Computed values

[DFT (PBEsol)] HfGaGe [Cmcm]: cell volume per atom = 17.4 Å3/atom
[r2SCAN meta-GGA] RuIrZn6 [Cmcm]: cell volume per atom = 13.5 Å3/atom